low-cristobalite SiO2 (101) facet terminated by single silanols at 4.9/nm², Hf atom (in C7H17HfN2O2; bonded to 2 N and 2 O, and to 2 O of the surface) of the adsorbed product of the step O-Hf(NEtMe)3* + HCOOH → O-Hf(NEtMe)2(O2CH)* + HNEtMe (earlier: Hf(NEtMe)4 binds at O-H and loses NEtMe as HNEtMe), surface coverage 0.61 nm⁻² | r²SCAN on r²SCAN+rVV10 geometries (remark: the product may have lower forms) | ground-state Bader charge of Hf 2.50 e | QTAIM charge of Hf in the presence of the core hole, including the hole's charge 2.56 e | number of electrons gained by the adsorbate on core-hole formation from Bader analysis, which overestimates the charge transfer 0.25
ZnGaInO4 (P2/m, monoclinic), complex of a missing Ga atom and a W substitutional on In, ordered cation arrangement, at the In site with 6 O nearest neighbours, mean distance 2.19 Å, net magnetization 1 μB in charge state +1 and 0 μB in charge state 0, metastable structure in charge state +1 | HISS (remark: the same atoms are lower as another defect; such values missed their lab check) | vertical emission energy for recombination of a conduction band electron with the defect in charge state +1 1.16 eV | vertical optical ionization energy, electron to the conduction band, initial charge state 0 3.75 eV | vertical photoluminescence energy for hole capture at charge 0 0.29 eV | vertical valence-band-to-defect transition energy, initial charge +1 2.88 eV
a-InGaZnO (In:Ga:Zn = 3:1:2), O atom (bonded to 2 In and 1 Ga; 3.80 Å from the defect) at an O vacancy with one H 4.0 Å away (charge -1; as H on metal; the missing O was bonded to 2 In and 2 Zn; the metals nearest to the vacant site are In at 1.3 Å, In at 1.7 Å, In at 2.8 Å, Zn at 3.8 Å and Ga at 3.8 Å) | HSE06 on r²SCAN geometries (remark: such values missed their lab check; a learned potential made the glass; metals trap two of the electrons, and in HSE06 such forms are almost never as stable as charge +1) | oxygen-17 quadrupolar coupling C_Q 5.01 MHz
cubic Sc2O3 (Ia-3, cubic), complex of a missing Sc atom and a F substitutional on O, lowest formation energy configuration for each q | DFT (r2SCAN) (remark: not checked against measurements) | relaxation volume in charge state -2 with the Fermi level at the valence band maximum 7.1 Å³ | trace of the relaxation volume tensor for q = -2, E_F at the CBM 4.5 Å³ | minimum dE_f/dε over defect orientations for biaxial tensile strain in the (001) plane, q = -2, E_F at the VBM -104 meV/% | biaxial strain coefficient of the defect formation energy ((001) plane, tensile positive), highest value over all orientations, charge state -2, Fermi energy at the valence-band edge -73 meV/% | dE_f/dε for uniaxial stress ∥ [110] (ε > 0 in tension, q = -2, E_F = E_VBM, min. over orientations) -64 meV/% | max ∂E_form/∂ε for [110] uniaxial stress, tension positive, maximum taken over orientations, charge state q = -2, ε_F = VBM 7 meV/%
hydroxylated α-Al2O3(0001) surface bearing 15.3 bridging OH per nm², reaction O-H* + GeMe4 → O-GeMe3* + CH4 (first ligand exchange), periodic cell with a 1.37 nm² cross section | r²SCAN+rVV10 (remark: not checked against measurements) | energy of adsorption of the unreacted species (exothermic taken as negative) -0.46 eV | final-state energy with the by-product desorbed, referenced to the isolated reactants 0.71 eV | final-state energy with the by-product desorbed, referenced to the isolated reactants (best site found) -0.72 eV | relative energy of the adsorbed product state before desorption (separated reactants = 0) 0.48 eV | energy cost of releasing the product molecule from the surface into the gas phase 0.23 eV
hexagonal GaN, complex of a N self-interstitial and a Fe substitutional on Ga, spin magnetic moments of 4 and 3 μB in charge states +2 and +1, respectively | HISS (remark: may be a broken-symmetry spin state) | ΔQ (+2/+1) 3.17 amu^½ Å | maximum ionic displacement between the +2 and +1 charge states 0.30 Å
ordered In0.5Al0.5P (P-4m2, tetragonal), Ce substitutional on In | r²SCAN with HSE06 band edges (remark: not checked against measurements) | zero-phonon line for electron capture in charge state +1 1.91 eV | reorganization energy for electron capture by the q = +1 defect 0.23 eV | mean phonon energy ħω for electron capture at q = +1 28 meV | classical ΔE_b for nonradiative electron capture at charge +1 3.02 eV | PL FWHM (300 K, electron capture, initial charge +1) 0.27 eV
amorphous Ga2O3, Ga atom (with a share of the trapped electrons; neighbours O at 1.88, 1.89 and 1.93 Å; nearest metal Ga at 2.45 Å; 5.11 Å from the defect) at interstitial H (charge -1; as a hydroxyl; nearest metals Ga at 2.3 Å, Ga at 2.5 Å, Ga at 2.7 Å, Ga at 2.8 Å and Ga at 3.0 Å) | LAK ΔSCF on r²SCAN geometries (remark: not checked against measurements; a learned potential made the glass; metals trap two of the electrons; includes a lasting rearrangement of the glass; without the cell's charged background, about 0.2 eV higher per unit of positive charge) | Ga 2p BE shift vs. mean Ga BE of the defect-free film -0.58 eV
m-ZrO2, Ag substitutional on Zr, spin magnetic moments of 0 and 1 μB in charge states +1 and 0, respectively | HISS (remark: the same atoms are lower as another defect; the spin is unsure; one charge is never the lowest (negative U); such values missed their lab check) | structural relaxation energy of the q = 0 state from the atomic positions of the q = +1 state 1.34 eV
the reaction ZrBr4* + AlH2* → AlH2Br* + ZrBr3* on Al-terminated D023-ZrAl3(110) | harmonic transition-state theory on optB88-vdW//rev-vdW-DF2 (remark: the same calculation in rev-vdW-DF2 missed its lab check on barriers) | log₁₀(k_1/s⁻¹), forward step, per site with θ = 1 for each adsorbed reactant, T = 200 °C 7.9 | log₁₀(k_1/s⁻¹), forward step, per site with θ = 1 for each adsorbed reactant, T = 300 °C 8.6 | log₁₀(k_1/s⁻¹), forward step, per site with θ = 1 for each adsorbed reactant, T = 400 °C 9.2 | log10 of the reverse rate constant in s⁻¹ at 300 °C, per site at unit coverages 10.5
cubic ZnSe, Al substitutional on Zn, defect charge +1, concentration 1e20 cm⁻³, carrier-phonon scattering not included | HSE06 (partly with r²SCAN force constants) + T-matrix and Boltzmann transport (remark: the same calculation in r2SCAN missed its lab check on dopants that give free carriers; the defect's scattering is probably a little low) | mean phonon scattering rate at 0.5 THz due solely to defect-induced IFC changes 0.0054 ns⁻¹ | mean phonon scattering rate at 1 THz due solely to defect-induced IFC changes 0.11 ns⁻¹ | mean phonon scattering rate at 1.5 THz due solely to defect-induced IFC changes 1.5 ns⁻¹ | mean phonon scattering rate at 2 THz due solely to defect-induced IFC changes 15 ns⁻¹ | mean phonon scattering rate at 3 THz due solely to defect-induced IFC changes 41 ns⁻¹
gas-phase dissociative ionization e⁻ + YCl2(OiPr) → YCl2⁺ + OiPr + 2 e⁻ | CCSD(T)//ωB97X-D3(BJ) (remark: not checked against measurements) | thermodynamic threshold (T = 0 K) 11.90 eV
tetragonal P4mm BaTiO3(001) ferroelectric capacitor with Cr(001) electrodes under short-circuit boundary conditions, 16 cation planes thick, ending in TiO2 below and BaO above, bcc Cr strained to fit the film, abrupt single-domain model, polarized away from the top interface, reached by spontaneous reversal from the opposite polarity, at the interface that the polarization points away from | r²SCAN+rVV10 (remark: not checked against measurements) | height of the first electrode layer above the film's outermost cations 2.56 Å | vertical buckling in the electrode's terminating layer at the interface 0.40 Å | electrode Bader charge (half nearest the interface) 2.02 e/nm² | mean Bader charge q_Bader of the film's outermost O -1.25 e | maximum protrusion of film oxygen beyond the film's outermost cations 0.61 Å
HfO2, oxygen recoil atom, 192-atom baddeleyite supercell (monoclinic, a < b < c, β = 99°) at 0 K, recoiling atom bonded to 3 Hf, launched along [0.56 1 0.7] 55° away from a bonded-neighbour direction, passing the O atom 2.7 Å ahead at 0.8 Å, one trajectory, recoil energy 35.7 eV | r²SCAN molecular dynamics | ΔE_pot at 2.71 fs (relative to the pristine crystal) 1.99 eV | ΔE_pot at 3.8 fs (relative to the pristine crystal) 3.65 eV | ΔE_pot at 5.48 fs (relative to the pristine crystal) 6.64 eV | ΔE_pot at 8.44 fs (relative to the pristine crystal) 10.89 eV | ΔE_pot at 12.36 fs (relative to the pristine crystal) 13.78 eV | ΔE_pot at 18.39 fs (relative to the pristine crystal) 17.93 eV
GaAlAs2 (P-4m2) with Se on 6.25% of the As sites (1.4×10²¹ cm⁻³), ordered alloy, periodic array of neutral dopants, at the undoped r2SCAN lattice, no spin-orbit coupling | DFT (r2SCAN) (remark: not checked against measurements; the sampled k-points may miss some valleys) | ε_F − ε_c for the undoped host with a jellium background at matched electron concentration 0.548 eV
association complex formed by CoCl2 and SiH(CH3)3 in the gas phase before they exchange ligands to yield CoHCl and SiCl(CH3)3, spin-3/2 state | ωB97X-D3(BJ) | length of the Co–Cl bond that is cleaved in the reaction 2.16 Å | Mayer bond order (MBO) of the Co–Cl bond cleaved during the reaction 0.96 | length of the Si–H bond that is cleaved in the reaction 1.55 Å | Mayer bond order (MBO) of the Si–H bond cleaved during the reaction 0.63 | r_Co–H (bond formed during the reaction) 1.78 Å | Mayer bond index of the Co-H bond that the reaction creates 0.32